Simulation summary

crystal & symmetry & system & functional & work function Φ [eV] \\
\hline
NiPt6Co5 & Immm & (001) face, 5.6 Å slab & r2SCAN & 5.07 \\
ScSrAs & P4/nmm & (100) face, 14.9 Å slab & r2SCAN & 3.18 \\
InCuSc & P-62m & (10-10) face, 12.7 Å slab & r²SCAN+SOC & 3.77 \\
PbMn2Br6 & - & Te substituting for Br (next to 3 Mn) in a sheet, 1 in 18 & r²SCAN+rVV10 & 5.82 \\